DFT results

When orthorhombic KNaAu₂Te₂ (Amm2) is calculated with DFT (r2SCAN), the mh* (harmonic average over directions) is 0.623 mₑ.
When rhombohedral ZrNb₄ (R3̄m) is calculated with DFT (PBEsol), the density of states within about 0.2 eV of the Fermi energy is 1.508 states/eV per atom.